At the r2SCAN+rVV10 level, Te₂S₇ (space group C2) (remark: the crystal is unstable) shows a −ΔE_rxn for O₂ uptake of 3.72 eV per molecule.
At the r2SCAN+rVV10 level, Rb₆As₂Te₇ (space group P-1) (remark: the crystal is unstable) shows a −ΔE_rxn for O₂ uptake of 5.18 eV per molecule.
At the r2SCAN+rVV10 level, KLaTe₄ (space group P4/nbm) (remark: the crystal is unstable) shows a −ΔE_rxn for O₂ uptake of 7.01 eV per molecule.
According to r2SCAN, ZnGe2P2 (space group P1) (remark: the crystal is unstable) has a −ΔE_rxn for O₂ uptake of 6.31 eV per molecule.